Calculated properties

Compound; Space group; Case; Method; Effective mass of electrons [m₀]
tetragonal SrPbSn2O6; I-42m, no. 121; (100) biaxial strain, ε = -1.5%; DFT-r2SCAN; 0.39
tetragonal CsK3S2; P-4m2, no. 115; in the unit cell of CsRb3S2; DFT-HSE06; 0.37
tetragonal LaBi2O4Cl; P4/mmm, no. 123; (001) biaxial strain, ε = -0.5%; vdW-DF-C09; 0.27
monoclinic Na2YLaO4; P2/m, no. 10; -; optB88-vdW; 0.48